Bi2In2Se3Te3 in Cm, No. 8 by DFT (LDA) (remark: doubtful: it includes the strain energy of another functional's geometry) -> formation energy per atom -0.24 eV atom⁻¹
ZrMoN2 in R-3m, No. 166 by WC (remark: doubtful: it includes the strain energy of another functional's geometry) -> formation energy per atom -1.11 eV atom⁻¹
CsCl-type CoAl by revTPSS -> formation energy per atom -0.61 eV atom⁻¹ [measured: formation enthalpy -26.4 kcal/mol (CsCl type)]
SnReSTe3 in P3m1, No. 156 by PET-OMAD-S (machine-learned potential) (remark: doubtful: it includes the strain energy of another functional's geometry) -> formation energy per atom 0.03 eV atom⁻¹
ZrTaTi2Si4 in Pmmm by BLYP (remark: doubtful: it includes the strain energy of another functional's geometry) -> formation energy per atom -0.17 eV atom⁻¹
CuAlO2 in Pna21, No. 33 by WC (remark: doubtful: it includes the strain energy of another functional's geometry) -> formation energy per atom -1.92 eV atom⁻¹
Ag2CuSn in Fm-3m by PET-OMat-S (machine-learned potential) -> formation energy per atom 0.10 eV atom⁻¹
TaNb2C3 in I4/mmm, No. 139 by DFT-PBE (remark: doubtful: it includes the strain energy of another functional's geometry) -> formation energy per atom -0.66 eV atom⁻¹